First-principles data

Ta₃Zr₂NbN₃ [Cm] was studied in r²SCAN, where its volume per atom equals 14.1 Å^3/atom.

The (112̄0) face of AlCu [R3̄m] (5.6 Å thin film) was studied in LDA (remark: doubtful: it includes the strain energy of another functional's geometry), where its surface energy equals 1.38 J/m^2.

Within RPBE, the (001) surface of CoB [Pnma] (7.8 Å film) is found to have a computed bandgap of 0.00 eV. Experimentally, bulk CoB (Pnma) has a band gap of 0 eV (a metal, no gap).

The (010) face of orthorhombic WP₂ (22.3 Å thin film) was studied in PBEsol, where its surface energy equals 1.71 J/m^2.

Within r2SCAN+rVV10, NbW₂MoSi₈ [Cmmm] (remark: doubtful: the average over energy may be far from the value at the Fermi level itself, and can even change the other way) is found to have a density of electronic states g(E) within roughly 0.4 eV on either side of the Fermi level of 0.222 states/eV per atom.

The (001) face of HfTiO₄ [P2₁] (5.1 Å thin film) was studied in PBE (remark: doubtful: it includes the strain energy of another functional's geometry), where its surface energy equals 2.31 J/m^2.

Within PBEsol, SnGeSc₂Sb₂S₈ [C222] (remark: doubtful: the gap is so narrow that the bands may be inverted) is found to have an electron band mass of 0.19 m₀.

Within PBE, the (112̄0) face of TiHfCN [R3m] (7.9 Å thin film) is found to have a surface energy of 3.01 J/m^2.

Within PBEsol+SOC, the (001) face of epsilon-Ag₃Sn (5.3 Å thin film) is found to have a density of electronic states g(E) within roughly 0.2 eV on either side of the Fermi level of 0.394 states/eV per atom.

The (111) surface of fluorite-type SrCl2 [Fm-3m] (4.0 Å film) was studied in PBE, where its computed bandgap equals 4.85 eV. Experimentally, bulk SrCl2 (Fm-3m) has a band gap of 7.5 eV.

The (11-20) surface of Cs4PBr [R-3m] (12.5 Å film) was studied in PBE, where its mean nearest-neighbor separation equals 3.462 Å, its film thickness t from the outermost nuclear positions equals 9.774 Å and its shortest interatomic distance d_min equals 3.278 Å.

Within r²SCAN, Mg₃ZnCd₂O₆ [Pm] is found to have an electron band mass of 0.26 m₀.